monoclinic Ge$_{4}$S$_{3}$Se$_{5}$ (No. 5) by LDA => volume 24.2 Å³ per atom
WC-type vanadium carbide, -2% (0001) biaxial strain by PBEsol => density of states within about 0.2 eV of the Fermi level 0.946 states/eV per atom, mean Fermi velocity 2.614 10⁵ m/s, spin polarisation near the Fermi level -12.03 %, largest spin moment on one atom 0.383 μB, energy relative to the unstrained cell 13.46 meV/atom, mean in-plane stress, positive in tension -12.23 GPa
WMoSe$_{4}$, nanosheet, +1.6% in-plane biaxial strain by HSE06@PBE => ionization potential 5.42 eV
In (Im-3m) by PBEsol => density 7.472 g/cm³, mean distance to the nearest neighbour 3.212 Å, lattice constant a 3.709 Å, mean distance from the In site to its 8 nearest neighbours 3.212 Å [experimental value: In (phase not stated): density 7.28 g/cm³ (4.2 K)]